{"formula": "Zn4STe3", "sg": "R3m", "xc": "GW (G₀W₀@HSE06)", "calculated smallest direct gap [eV]": 1.809}
{"formula": "Ni2LaSbC", "sg": "Cmcm", "xc": "MACE-MPA-0 (machine-learned potential)", "shear modulus (Hill average) [GPa]": 44.40, "Young's modulus (Hill average) [GPa]": 115.6, "Poisson's ratio (Hill average)": 0.301, "longitudinal speed of sound in a polycrystal [km/s]": 4.542, "transverse speed of sound in a polycrystal [km/s]": 2.422, "elastic Debye temperature [K]": 312.6}
{"formula": "Ca2OPo", "sg": "P4/nmm", "xc": "LDA", "hole mass (harmonic mean over directions) [m_e]": 0.530, "shear modulus (Hill average) [GPa]": 28.17, "Young's modulus (Hill average) [GPa]": 73.37, "elastic constant C11 [GPa]": 103.6, "elastic constant C12 [GPa]": 80.18}
{"formula": "Cs3CuF6", "sg": "P-1", "case": "at 6 GPa", "xc": "LDA+U", "largest spin moment on one atom [μB]": 1.095}
{"formula": "InY2RbS4", "sg": "P-6m2", "case": "-2% biaxial strain parallel to (11-20)", "xc": "HSE06", "calculated band gap [eV]": 2.23}
{"formula": "hafnium germanate", "sg": "Pmn2_1", "case": "at the lattice parameters of HfZrO4", "xc": "PBEsol", "mean distance to the nearest neighbour [Å]": 1.912, "mean distance from the Ge site to its 9 nearest neighbours [Å]": 2.386}
{"formula": "Hf3Ba4O10", "sg": "I4/mmm", "case": "external pressure of 8 GPa", "xc": "PBEsol", "remark": "without LO-TO splitting", "highest zone-center phonon frequency [cm⁻¹]": 763}
{"formula": "CdSbP", "sg": "C2", "xc": "PBEsol", "volume [Å³ per atom]": 25.8}
{"formula": "MoTi3N4", "sg": "P-6m2", "xc": "r2SCAN", "density of states within about 0.2 eV of the Fermi level [states/eV per atom]": 0.596}
{"formula": "CuHg2AlSe3S", "sg": "Cm", "xc": "PET-OMAD-S (machine-learned potential)", "bulk modulus [GPa]": 61}
{"formula": "Tl2MgSiSe4", "sg": "I-42m", "xc": "PET-OMat-S (machine-learned potential)", "volume [Å³ per atom]": 27.8}
{"formula": "niobium hemicarbide", "sg": "P-3m1", "case": "+1.6% biaxial strain parallel to (10-10)", "xc": "PBEsol", "lowest optical phonon at the zone centre (negative if imaginary) [cm⁻¹]": 155.7}
{"formula": "V2Al", "sg": "Cmcm", "case": "at 6 GPa", "xc": "PET-OMat-S (machine-learned potential)", "volume [Å³ per atom]": 13.5}
{"formula": "Al3In2P3Sb2", "sg": "R3m", "case": "at the lattice parameters of Ga2Al3P3Sb2", "xc": "r2SCAN", "mean distance to the nearest neighbour [Å]": 2.424, "mean distance from the In site to its 4 nearest neighbours [Å]": 2.579}
{"formula": "CaNa2GeCl6", "sg": "R3", "case": "-2.25% biaxial strain parallel to (0001)", "xc": "vdW-DF-C09", "volume [Å³ per atom]": 24.6}
{"formula": "AlPt3", "sg": "Pm-3m", "case": "-2.25% [111] uniaxial strain", "xc": "MACE-MPA-0 (machine-learned potential)", "volume [Å³ per atom]": 15.0}